Simulation summary

* MnMo2B2 (P4/mbm), double counting: fixed, bands: r2scan, kelvin: 600: r2SCAN+DMFT at 600 K with a fixed double counting resistivity's change with a tenth of the assumed scattering rate 23 %, paramagnet's power factor at 600 K by DMFT 0.2 μW/(cm K²), paramagnet's electronic thermal conductivity at 600 K by DMFT 16.8 W/(m K)